| Compound | Symmetry | Case | Method | Result |
|---|---|---|---|---|
| Au5Al | P4/mmm | - | DFT-r2SCAN | DOS within ~0.2 eV of E_F 0.271 states/eV per atom |
| CaLaSe2 | P4/mmm, No. 123 | under biaxial strain of -0.75% in the (001) plane | HSEsol+SOC | DOS within ~0.2 eV of E_F 0.243 states/eV per atom; mean Fermi speed 9.168 10⁵ m/s; strain-induced change in total energy 1.736 meV/atom; ⟨σ_∥⟩ (tension positive) -1.439 GPa |
| MnCdAl2 | I4/mmm, No. 139 | same cell size and shape as MnGaAl2 | DFT-PBEsol | average nearest-neighbor distance 2.644 Å; average distance from the Cd site to its 12 nearest neighbors 2.691 Å |
| Sr3HfZrO7 | I4mm | on the lattice of Sr3HfTiO7 | DFT-r2SCAN | orientationally averaged effective hole mass (harmonic average) 1.356 m_0 |